crystal, symmetry, method, remark, mixing energy relative to Sr4CaO5 and Ba4CaO5 in the I4/m structure [meV per atom]
Ba2Sr2CaO5, Cm, rigid-ion Morse (force field), doubtful: the cell and its end members may not have kept one structure, 13.20